Calculated properties

Task: estimate the r2SCAN result for a (010)-oriented KSbSe₂ surface [P1̄, #2].
Answer: adsorption energy of CO by r2SCAN -0.15 eV

Task: estimate the HSE06 result for GaZn₂LiS₄ [I4̄2m, #121].
Answer: energy of formation -1.06 eV per atom

Q: What does r2SCAN give for the (110) surface of Co2NbGa [Fm-3m]?
A: The adsorption energy of whole N2 in r2SCAN is -1.51 eV.

Q: What does HSE06 with spin-orbit coupling where it matters, over all directions give for SrAs2O6 [P-31m]?
A: The mean electron mass is 0.46 electron masses.